First-principles data

Compound & Symmetry & Functional & Remark & Result \\
\hline
Mn6AlGe & P4/mmm & DFT-PBE & not the ground state & calculated bandgap 0.00 eV \\
lead titanium tin oxide Pb₂TiSnO₆ & Pmm2, no. 25 & DFT-r2SCAN & doubtful: it includes the strain energy of another functional's geometry & heat of formation -2.13 eV/atom \\